r2SCAN+rVV10 gives Ni4CdSb12 [Im-3] a density of 7.72 g/cm³, an energy above competing phases of 43 meV/atom, a cohesive energy of 3.29 eV/atom and a states at Fermi level of 0.56 per eV per atom. r2SCAN+rVV10 gives Tl2MgCl8 [C2/m] a density of 4.12 g/cm³, an energy above competing phases of 18 meV/atom and a cohesive energy of 2.82 eV/atom. DFT (PBEsol) predicts that YHf3N4 [R-3m] has a density of 11.78 g/cm³, an energy above competing phases of 14 meV/atom and a states at Fermi level of 0.28 per eV per atom. DFT (r2SCAN) gives Fe8Al2Si [R-3m] a density of 6.78 g/cm³, an energy above competing phases of 14 meV/atom, a cohesive energy of 4.67 eV/atom and a states at Fermi level of 0.63 per eV per atom. r2SCAN+rVV10 predicts that litharge (PbO) has a density of 9.34 g/cm³, an energy above competing phases of -197 meV/atom and a cohesive energy of 4.25 eV/atom. In the lab, it shows a density of 9.35 g/cm³ (red, tetragonal (litharge), 303 K, X-ray) and a cohesive energy of 3.4214 eV per atom (red, 0 K). r2SCAN+rVV10 gives Ca4Al2Si2O11 [C2] a density of 3.65 g/cm³, an energy above competing phases of 22 meV/atom and a cohesive energy of 6.37 eV/atom. DFT (r2SCAN) predicts that Al42C18ON18 [P31m] (no spin) has a density of 3.09 g/cm³, a cohesive energy of 5.54 eV/atom and a states at Fermi level of 0.112 per eV per atom. DFT (r2SCAN) gives Al16Ti7NbO40 [Fmm2] a density of 3.80 g/cm³, an energy above competing phases of 38 meV/atom and a cohesive energy of 6.54 eV/atom.